We ran DFT-HSE06 on the (11-20) face of In₂Al₂N₃P (No. 156) (thickness t = 8.5 Å) and found that its ionization energy is 4.90 eV.
We ran DFT-HSE06 on the (100) face of Rb₂PdSSe (No. 44) (thickness t = 7.4 Å) and found that its ionization energy is 2.98 eV.
We ran DFT-r2SCAN on a two-dimensional (2D) nanosheet of ZrBrCl (No. 160) (2 layers thick) (remark: doubtful) and found that its ionization energy is 4.18 eV.
When the (100) surface of Rb4KF5 (I4/m) (8.8 Å film) is calculated with DFT-HSE06, the ionization energy is 6.89 eV.